Computed values

We ran DFT-PBEsol on NbTaB2 (P4/mmm) (remark: without LO-TO splitting) and found that its highest zone-center phonon frequency is 606 cm-1.

We ran PET-OMAD-S (machine-learned potential) on LiIrAl2 (Fm-3m) (remark: without LO-TO splitting) and found that its highest zone-center phonon frequency is 433 cm-1.